First-principles data

Within r²SCAN+rVV10, the band of the antisymmetric C-H stretch of CH3 bonded to Al (8 modes per cell) at the reacting site after the step O-SiMe3* + Al2Me6 → O-Al2Me5* + SiMe4 (earlier: SiMe3(NMe2) binds at O-H and loses NMe2 as HNMe2) on α-cristobalite SiO2(101) slab bearing 4.9 single silanols (≡Si-OH) per square nanometer of surface (1.6 nm² surface cell) (remark: such values missed their lab check in r2SCAN+rVV10; the product may have lower forms) is found to have an intensity-weighted centroid of the harmonic frequencies of 3073 cm^-1, an anharmonic wavenumber ν̃_anh (Morse approximation) of 2944 cm^-1 and an ω_harm (D in place of H) of 2270 cm^-1.